DFT results

Crystal  Space group  System  Functional  Calculated smallest direct gap [eV]
ScCu$_2$InO$_4$(010)  C2/m, No. 12  4.9 Å thick film  DFT-PBEsol  0.793